DFT results

According to optB88-vdW//rev-vdW-DF2, CH2CHCH2(ads) → CH2CHCH(ads) + H(ads) on CoAl(110) with mixed Al/Co termination (remark: not checked against measurements) has a reaction energy E_rxn, non-interacting separate adsorbates of -0.01 eV. At the rev-vdW-DF2//r2SCAN+rVV10 level, the etch step (*NH)2(*O)SiF + HF(g) + H2O(g) → (*NH)(*O)SiF2 + *NH2 + H2O(g) (HF breaking the Si-N back bond, with H2O as the proton's relay) on amorphous Si2N2O with NH2, OH and NH surface densities of 1.7, 3.4 and 3.4 nm⁻², respectively (cleaving the 1.71 Å bond of the Si initially bound to F, O, N and N at 1.59, 1.64, 1.69 and 1.71 Å, respectively, 1.18 nm² slab cell) (remark: not checked against measurements; its edge-sharing tetrahedra may be unusually reactive; one patch of a glass that a learned potential made; one site of one small amorphous model; the surface is metastable, as it has a lower form) shows a ΔE (separated reactants → separated products) of -1.15 eV, a final-state energy relative to the separated reactants (products still adsorbed) of -1.66 eV and a desorption energy E_des of the volatile product of 0.52 eV. At the ωB97M-V//r2SCAN+rVV10 level, the reaction NH2* + toluidine → C7H8N* + NH3 (toluidine = p-toluidine) on amorphous Si3N4 surface with 4.3 NH2 nm⁻² and 4.3 NH nm⁻² (1.16 nm² supercell) (remark: not checked against measurements; its edge-sharing tetrahedra may be unusually reactive; one patch of a glass that a learned potential made; the slab has a lower form) shows a reaction energy to the adsorbed products, relative to the separated reactants of -0.83 eV, a ΔE_rxn (separated reactants → separated products) of -0.33 eV and an energy required to desorb the gaseous product of 0.50 eV. At the RPBE//rev-vdW-DF2 level, the decomposition of Si3H8* into SiH3SiH2* + SiH3* on the Si-terminated (021) facet of TiSi2 in the C49 structure (cell axes a < c < b) (remark: not checked against measurements; an adsorbate has partly split) shows a reaction energy E_rxn, non-interacting separate adsorbates of -1.04 eV. According to RPBE//rev-vdW-DF2, the carbon-depositing step CCHCHCHCC* → CCHCHCHC* + C* on the (0001) face of ruthenium (remark: not checked against measurements) has a reaction energy E_rxn, non-interacting separate adsorbates of -0.70 eV. According to PBE0-D3(BJ) on r2SCAN+rVV10 geometries, the reaction Hf-N + HF → Hf-F + H-N of one molecule with one Hf-N bond in a-Hf2Si2O5N2 (single bond of length 2.09 Å chosen for a low saddle-point energy, nearest neighbours 3 O and 3 N for the attacked Hf, 1 Si and 2 Hf for the leaving N, angles to the bond at the latter 111° and 122°) (remark: the same calculation in r2SCAN+rVV10 missed its lab check on reaction energies; a learned potential made the glass; other bonds change too; the search is unsure in glasses with a metal; the molecule falls apart with no barrier; the attacked bond doesn't fully break) has an overall reaction energy from the free gas molecule and guest-free glass to the product (negative if downhill) of -1.65 eV. At the RPBE//rev-vdW-DF2 level, the reaction SiClI* → SiCl* + I* on Ni-terminated δ-Ni2Si(100) (axes b < a < c) (remark: not checked against measurements; an adsorbate has partly split) shows a reaction energy E_rxn, non-interacting separate adsorbates of -0.45 eV. According to r2SCAN+rVV10//rev-vdW-DF2, the reaction CH3OH* → CH3O* + H* on Co/Si-terminated CoSi(100) (remark: not checked against measurements; the energy of spin polarization is rev-vdW-DF2's; the slab's lower magnetic state isn't used) has a reaction energy E_rxn, non-interacting separate adsorbates of -0.45 eV.